Simulation summary

MoTa<sub>5</sub> in No. 164
functional: EAM (force field)
mean atomic volume: 17.5 Å^3/atom

Cu2ZnICl3 in Cm
functional: PBEsol
relative permittivity ε<sub>r</sub> (electronic contribution, averaged over directions): 4.586
mean long-wavelength refractive index: 2.141

SnHfPb<sub>2</sub>O<sub>6</sub> in No. 146
functional: MACE-MPA-0 (machine-learned potential)
remark: doubtful: it relaxed to a cell whose proportions differ from the given one's by over 8%; without LO-TO splitting
top zone-centre optical mode: 615 cm-1

TaNb2C3 in P-6m2
functional: PBEsol
ΔE<sub>f</sub>: -0.22 eV atom⁻¹

H<sub>4</sub>SnP<sub>2</sub>F<sub>2</sub> in No. 12
functional: HSE06+D3(BJ)
m<sub>e</sub>*: 0.29 m0

BaZrPt in P4/nmm
functional: HISS+SOC
mean atomic volume: 28.9 Å^3/atom

Cu<sub>4</sub>NbIn in No. 216
functional: PET-OMat-S (machine-learned potential)
ΔE<sub>f</sub>: 0.11 eV atom⁻¹

Li2AgCu2 in I4/mmm
functional: r2SCAN
mean atomic volume: 13.4 Å^3/atom

Sn<sub>3</sub>Pb<sub>7</sub> in No. 12, (001) plane strained biaxially by -1%
functional: PET-OMAD-S (machine-learned potential)
mean atomic volume: 28.7 Å^3/atom

GaY in No. 63
functional: PBEsol
v<sub>t</sub> (polycrystal): 2.832 km s⁻¹
Debye temperature from elastic constants: 328.1 K

Mo<sub>3</sub>Nb in No. 71
functional: HSE06
remark: without LO-TO splitting
top zone-centre optical mode: 276 cm-1

NbRb<sub>2</sub>CsSe<sub>3</sub>Te in No. 8, +3% uniaxial deformation along [010]
functional: MS0
energy relative to the unstrained structure: 1.408 meV per atom
stress along the uniaxial loading direction (positive for tension): 0.371 GPa